DFT results

## polar Pca2₁ Hf0.5Zr0.5O2 with anion-site N at 3.12% and charge-compensating O vacancies at 1.56% of the O sites, polar-phase (001) in-plane lattice, ε_∥ = -2%, this phase in its lowest-energy epitaxial orientation, single quasirandom Hf16Zr16O61N2 supercell
HSE06 on r²SCAN+rVV10 geometries results
remark: not checked against measurements
ΔE vs. polar Pca21 film: -29.1 meV per formula unit

## BaSnO3 (space group Pm-3m), cleavage on the (110) plane, cubic perovskite structure
r2SCAN results
remark: this method missed its lab check; may depend on the slab's thickness; leaves out plastic flow and lattice trapping
Griffith fracture toughness K_Ic: 0.87 MPa m^0.5

## gas-phase oxidative addition Rh(C2H4)Cp + SiHCl3 → RhH(SiCl3)(C2H4)Cp
ωB97X-D3(BJ) results
r_Si–H (broken bond, product geometry): 2.18 Å
residual Si···H Mayer bond order in the product after cleavage of that bond: 0.20
r(Rh–Si) for the bond formed in the product: 2.24 Å
Mayer bond order (MBO) of the newly formed Rh–Si bond in the product: 0.89
r(Rh–H) for the bond formed in the product: 1.55 Å
Mayer bond order (MBO) of the newly formed Rh–H bond in the product: 0.71

## MgF2 (space group P42/mnm), rutile-type structure, in shear on (010) along [001], other stresses relaxed
r2SCAN results
remark: this method missed its lab check
ideal shear strength (first maximum of the true stress): 14.1 GPa
τ_ideal/G: 0.241

## polar orthorhombic HfO2 (space group Pca2_1) with 6.25% of the cations replaced by Ba and 6.25% by W, at zero stress, single quasirandom Hf28Ba2W2O64 supercell without domain walls, tensor axes: 1 long axis, 3 along P (P = 0 in fluorite)
LDA results
remark: not checked against measurements; uncertain, as one strain is very soft
piezoelectric tensor component d33: -3.8 pm/V
piezoelectric tensor component d31: -3.8 pm/V
piezoelectric tensor component d32: -0.3 pm/V
piezoelectric tensor component d15: -2.1 pm/V
piezoelectric tensor component d24: 9.5 pm/V

## hexagonal SiC (space group No. 186), Mg_Si at the Si core of the vacancy-type Frank partial dislocation, 4H polytype, b = 1/4[0001], line direction ⟨11-20⟩, fault plane (0001), lowest-energy core found, one defect every 12.3 Å along the line
HSE06 on r²SCAN geometries results
remark: not checked against measurements
(+1/0) transition level above the bulk valence band maximum for the defect in bulk material: 0.32 eV
(0/-1) transition level above the bulk valence band maximum for the defect in bulk material: 0.67 eV
(-1/-2) transition level above the bulk valence band maximum for the defect in bulk material: 1.15 eV

## ferroelectric orthorhombic HfO2, Y_Hf-H_i complex, charge +1, spin 1/2, about C1 symmetry, nucleus: O with 3 Hf at 2.08 to 2.18 Å and 1 Y at 3.06 Å, 2.72 Å from the atom with the most spin
DD-PBE0 on HSE06 geometries results
remark: the electron may be partly the host's own
a_iso(¹⁷O): -7.43 MHz
¹⁷O anisotropic hfi parameter (A∥ − a)/2: -8.81 MHz
C_Q(¹⁷O): 0.75 MHz
atomic spin population (Voronoi partitioning): 0.050 electrons

## solid Fe(C11H16N)2 (C11H16N has SMILES c1cc[c-](CN2CCCCC2)c1), molecular crystal, space group P21/c, 2 formula units per primitive cell
rev-vdW-DF2 results
calculated density: 1.327 g/cm3
unit cell dimension along the unique axis: 11.317 Å
Γ-point frequency of the lowest optical branch: 29 1/cm

## diffusion of the pair of substitutional Ti and a vacancy on Si sites along the (112)[1-10] symmetric tilt grain boundary in C11b MoSi2
PBEsol results
remark: not checked against measurements
segregation energy referenced to the identical defect in bulk MoSi2 (negative values favor segregation): -2.23 eV

## otherwise clean AlAs(110), reaction CH3* + H* → CH4(g) (recombinative desorption) at two top atoms that face each other across a trough (Al-CH3 and As-H), 1.36 nm² supercell
r²SCAN+rVV10 results
saddle-point distance R(C···H) of the bond formed in the reaction: 1.54 Å
saddle-point distance R(Al···C) of the bond broken in the reaction: 2.11 Å
saddle-point distance R(As···H) of the bond broken in the reaction: 1.81 Å
lower bound on the magnitude of the TS imaginary frequency: 1189 1/cm

## H interstitial in amorphous InGaZnO4 (cooling rate 270 K/ps), N = 168 atoms, sample 7
HISS + transition-state theory with r²SCAN prefactors results
remark: a learned potential made the glass; the activation energy is too high, to judge by measurements
log10 of the diffusion pre-exponential factor D_0 in cm²/s, charge state +1, 100 to 400 °C: -0.5

## vacancy on the Ga site near the interface of Al2SiO5 and GaN (0001), 1.5 Å into the GaN from interface 2, the N face, (000-1), of GaN against Al2SiO5, at a site bonded to 4 N, Fermi level at the VBM of GaN, against α-Ga
r2SCAN results
remark: one site in one model; not converged with the cell's size; not checked against measurements
formation energy for a defect charge of -3: 11.76 eV